Q: What does r2SCAN+rVV10 give for AlCaNaH2F4 (space group P321)?
A: The density is 2.50 g/cm³, the energy above competing phases is 32 meV/atom and the cohesive energy is 4.39 eV/atom.

As measured, CdIn2Se4 (tetragonal pseudocubic, P-42m) has a density of 5.54 g/cm³.
Task: estimate the r²SCAN result for spinel cadmium indium selenide (space group Fd-3m).
Answer: density 5.84 g/cm³, energy above competing phases 19 meV/atom and cohesive energy 3.00 eV/atom

Q: What does r2SCAN+rVV10, against HSE06's band edges give for interstitial H in PbTe (space group Cmcm)?
A: The defect's donor level, below the conduction-band bottom is 0.24 eV, the defect's acceptor level, above the valence-band top is 0.79 eV, the defect's deepest level, from the nearer band edge is 0.24 eV and the formation energy of interstitial H⁺ at the valence-band top is 0.99 eV.

Task: estimate the r²SCAN result for the (010) face of thallium(I) orthovanadate (space group Imm2).
Answer: surface energy 0.28 J/m²

Task: estimate the r²SCAN result for Al3Be2Mg2Li3S10 (space group I-42d).
Answer: bulk modulus 61 GPa

Task: estimate the r2SCAN+rVV10 result for Zr3TeSe (space group I4mm).
Answer: formation energy -1.03 eV per atom

Task: estimate the r²SCAN result for Al30MnGeO48 (space group P1) (remark: the magnetic order is undecided).
Answer: largest atomic moment 4.00 μB

Q: What does DD-RSH-CAM, as a correction to r2SCAN+rVV10 give for the (100) surface of HgGa2S4 (space group I-4) (remark: about 0.4 eV less on a face of like energy)?
A: The ionisation energy by DD-RSH-CAM is 7.73 eV and the electron affinity by DD-RSH-CAM is 4.48 eV.

Q: What does r²SCAN give for RhY4Se3 (space group Cmcm)?
A: The volume is 24.9 Å³ per atom.

Task: estimate the r²SCAN result for the (001) surface of Ir2Be2Zn (space group I4/mmm) (remark: on (001), C next to Be, H to Be and Ir).
Answer: barrier to splitting gaseous CH4 in r2SCAN 1.29 eV and transition-state energy for splitting CH4 in r2SCAN 1.29 eV

Task: estimate the r2SCAN+rVV10 result for indium gallium zinc oxide (space group P2/m).
Answer: volume 11.6 Å³ per atom

Task: estimate the r2SCAN+rVV10 result for InPb2Te2Br (space group P21/m).
Answer: formation energy -0.54 eV per atom

Q: What does HSE give for ordered Rb0.5Li0.5O (space group C2/m)?
A: The computed least direct gap is 4.46 eV and the computed band gap with spin-orbit coupling is 4.46 eV.

Task: estimate the r²SCAN result for WTa3SnBi3O16 (space group P-1).
Answer: magnetic moment 0.00 μB per atom

Q: What does r2SCAN+rVV10 give for ordered Mg0.5Zn0.5Te (space group I-42d)?
A: The shear modulus is 18 GPa and the Young's modulus is 47 GPa.

Q: What does r2SCAN+rVV10 give for MgSr2Cl6 (space group P-3)?
A: The density is 3.25 g/cm³ and the cohesive energy is 4.17 eV/atom.

Q: What does r²SCAN give for HfPt2Zn (space group Pmmn)?
A: The density is 16.49 g/cm³, the energy above competing phases is -44 meV/atom, the cohesive energy is 5.79 eV/atom and the states at Fermi level is 0.30 per eV per atom.

Q: What does derived from HSE06, and from the study of doping limits (r2SCAN, against HSE06's band edges) give for CdZn3O4 (space group P3m1)?
A: The span between the two doping limits is 3.18 eV.

Task: estimate the r²SCAN result for Nb4KO4N (space group P4/mmm).
Answer: shear modulus 95 GPa and Young's modulus 224 GPa

Task: estimate the HSE result for Sc2Zn2O5 (space group R3m).
Answer: computed least direct gap 4.26 eV

Q: What does r²SCAN give for BaSr2IF5 (space group P4/nmm)?
A: The computed least direct gap is 4.31 eV.

Task: estimate the r2SCAN+U result for WIrCrO6 (space group P42nm).
Answer: largest atomic moment 2.38 μB, magnetisation 0.00 T and lead of parallel spins over the best other order -7 meV per magnetic atom

Q: What does r²SCAN give for Ta2Ba2O7 (space group Immm)?
A: The density is 7.58 g/cm³, the energy above competing phases is 7 meV/atom and the cohesive energy is 6.92 eV/atom.

Task: estimate the r2SCAN+rVV10 result for SnBaN2 (space group P212121).
Answer: volume 18.2 Å³ per atom

Q: What does r²SCAN give for the (10-11) face of InZr4C2 (space group P63/mmc)?
A: The surface energy is 1.93 J/m².

Q: What does r²SCAN give for Hf3C2Sb2 (space group R-3m)?
A: The magnetic moment is 0.00 μB per atom.

Q: What does HSE give for W6OBr3Cl7 (space group R32)?
A: The computed least direct gap is 3.63 eV.

Q: What does r2SCAN+rVV10 give for SnHgCu2Se2S2 (space group C2)?
A: The volume is 22.6 Å³ per atom.

Task: estimate the HSE result for KGd3O2NI3 (space group Fmmm).
Answer: computed band gap 3.14 eV

Q: What does r2SCANh give for delafossite CuLaO2 (space group R-3m)?
A: The computed band gap is 3.63 eV.

Task: estimate the the study of doping limits (r2SCAN, against HSE06's band edges) result for Zn5I2O12 (space group R-3).
Answer: p-type doping limit above the valence-band top 1.68 eV

Q: What does r²SCAN give for VB3 (space group C2/m)?
A: The volume is 7.5 Å³ per atom.